HfTi3N4 [Pm-3m], interstitial Se by DFT-r2SCAN (remark: with one N atom pushed out of its site, with the framework broken) => binding energy of one added Se atom -6.34 eV
Ca$_2$Ni$_2$Cu [Immm], (011) surface plane, treated as non-magnetic by DFT-r2SCAN => surface energy 0.98 J/m²
Zr$_5$As$_2$Te$_4$ [R$\bar{3}$m] by DFT-r2SCAN => density 6.75 g/cm³, energy above competing phases 22 meV/atom, cohesive energy 5.08 eV/atom, states at Fermi level 0.28 per eV per atom
HfZr$_4$N [C2/c], (001) surface plane by DFT-r2SCAN => surface energy 2.13 J/m²